{"formula": "Ho₂Zn(SO₄)₂(TeO₃)₂", "sg": "#2", "xc": "r2SCAN", "remark": "4f moments left out", "net spin moment [Bohr magnetons per atom]": 0.00}
{"formula": "Ti₂CrC₃", "sg": "#194", "case": "(21-30) slab", "xc": "r2SCAN", "surface energy σ [J/m2]": 2.77}
{"formula": "Y₅ZrN₆", "sg": "#194", "case": "(10-18) slab", "xc": "r2SCAN", "E_vac − EF [eV]": 3.11}
{"formula": "Ni₃Mn₃V₄O₁₆", "sg": "#155", "case": "(11-20) slab", "xc": "r2SCAN+U", "surface energy σ [J/m2]": 1.04}
{"formula": "Cs2La2S3", "sg": "P-6m2", "xc": "r2SCAN+rVV10", "theoretical band gap [eV]": 0.00}
{"formula": "Y₂Th₄SnSe₁₂", "sg": "#6", "xc": "r2SCAN+rVV10", "density [g/cm^3]": 7.40, "formation energy with respect to competing phases [meV atom⁻¹]": 63, "cohesive energy [eV/atom]": 5.53}
{"formula": "CeThSb₂", "sg": "#166", "xc": "r2SCAN", "remark": "the magnetic order is undecided", "net spin moment [Bohr magnetons per atom]": 0.00}
{"formula": "Re3C2", "sg": "P-6m2", "xc": "r2SCAN", "ΔEf [eV/atom]": 0.01}
{"formula": "ordered Sc₀.₀₆₂₅Ga₀.₉₃₇₅N", "sg": "#217", "xc": "HSE06", "theoretical E_gap with SO coupling [eV]": 3.16, "density [g/cm^3]": 5.90, "formation energy with respect to competing phases [meV atom⁻¹]": 46}
{"formula": "Rb₃SnBr₆", "sg": "#148", "xc": "r2SCAN+rVV10", "density [g/cm^3]": 3.68, "formation energy with respect to competing phases [meV atom⁻¹]": 46, "cohesive energy [eV/atom]": 2.98}
{"formula": "Rb₁₈Ti₄O₁₇", "sg": "#2", "xc": "HSE06", "theoretical lowest direct bandgap [eV]": 2.04}
{"formula": "Y₃AlBr₃", "sg": "#221", "xc": "r2SCAN+rVV10", "net spin moment [Bohr magnetons per atom]": 0.00}